Computed values

At the MACE-MPA-0 (machine-learned potential) level, Ti3IrSi4 (Pm) (-0.5% biaxial strain in the (001) plane) shows an average volume per atom of 14 Å3/atom.

According to DFT (PBEsol), hexagonal close-packed Zn has a N(E) within ~0.2 eV of EF of 0.194 states/eV per atom.

At the DFT (PBE) level, beta-NiZn (Pm-3m) shows a N(E) within ~0.2 eV of EF of 0.593 states/eV per atom and a ⟨vF⟩ of 4.720 10⁵ m/s.

According to GFN1-xTB (tight binding), SnPt3Se8 (C2/m) (+2% biaxial strain in the (100) plane) has a calculated Eg of 0.0 eV.

According to GW (G₀W₀@PBE), cubic WO3 (-1.5% uniaxial strain along [110]) has a calculated Eg of 1.1 eV. Experiment gives unstrained WO3 (phase not stated) a band gap of 2.8 eV (orthorhombic).

At the DFT-LDA level, PbGe (F-43m) shows a density of states at the Fermi level of 0.157 states/eV per atom and a ⟨vF⟩ of 8.608 10⁵ m/s.

According to SevenNet-l3i5 (machine-learned potential), InNaO (P4/mmm) has an average volume per atom of 17 Å3/atom.

At the PET-OMat-S (machine-learned potential) level, Al2Pb (Fm-3m) shows an average volume per atom of 28 Å3/atom.

According to DFT (PBEsol), MnFePd3Ni3 (Amm2) (+3% biaxial strain in the (001) plane, other dimensions held) has a magnetization M of 1.2 μ_B/atom.

According to DFT (PBEsol), Sr2HfTiO6 (Pmm2) (+1.2% biaxial strain in the (001) plane) has an E_strained − E_unstrained of 3.823 meV/atom and an average in-plane stress (tensile positive) of 4.166 GPa.

At the rVV10 level, CrNbS4 (P-6m2) (remark: doubtful) shows an average volume per atom of 18 Å3/atom.

According to PET-OMAD-S (machine-learned potential), FeSbAs (Pmn21) (+0.5% biaxial strain in the (001) plane) has a wavenumber of the lowest-lying optical phonon at the Brillouin zone centre (negative if imaginary) of 92.52 cm⁻¹.

According to DFT (PBEsol), Li3Bi (P63/mmc) (+0.8% uniaxial strain along [11-20]) has a lattice constant c of 8.426 Å, a volumetric mass density of 4.621 g/cm3, an average nearest-neighbor distance ⟨dNN⟩ of 2.738 Å, a minimum distance from Li to its nearest neighbors of 2.738 Å, a maximum first-shell bond length around lithium of 3.122 Å and a strain averaged over the two transverse directions of -0.090 %. As measured, unstrained Li3Bi (Fm-3m) has a density of 5.06 g/cm³.

At the rev-vdW-DF2 level, WMoSTe3 (P3m1) shows an average volume per atom of 23 Å3/atom.

According to r2SCAN meta-GGA, Cs2AuGaI6 (P4/mmm) has an average volume per atom of 40 Å3/atom.

According to RPBE, BaSrTi2O6 (Amm2) has a ΔEf of -2.9 eV/atom.

At the DFT-LDA level, Cs2AuPI6 (P4/mmm) (remark: doubtful) shows a N(E) within ~0.2 eV of EF of 0.316 states/eV per atom.

According to DFT (PBEsol), Pb2CuWO6 (I4/m) (+2% uniaxial strain along [001]) has a calculated Eg of 0.0 eV.

At the DFT (PBE) level, MnLi (Pm-3m) (remark: doubtful) shows a N(E) within ~0.4 eV of EF of 1.069 states/eV per atom.

According to MACE-MPA-0 (machine-learned potential), Ba2LaAu3O7 (Pmmm) has an average volume per atom of 17 Å3/atom.

According to DFT (PBE), NaSrIn3P4 (P-43m) (remark: doubtful: the gap is so narrow that the bands may be inverted) has an electron band mass of 0.04 m_0.

According to r2SCAN meta-GGA, HfNbC2 (P4/mmm) (+1.6% biaxial strain in the (100) plane, other dimensions held) has a N(E) within ~0.2 eV of EF of 0.292 states/eV per atom, a ⟨vF⟩ of 7.304 10⁵ m/s, an E_strained − E_unstrained of 12.60 meV/atom and an average in-plane stress (tensile positive) of 10.46 GPa.

According to DFT (PBEsol), Zr4O7Te (Pmm2) has a maximum first-shell bond length around oxygen of 2.244 Å.

At the PET-OMat-S (machine-learned potential) level, WCr7N8 (P3m1) shows an average volume per atom of 9 Å3/atom.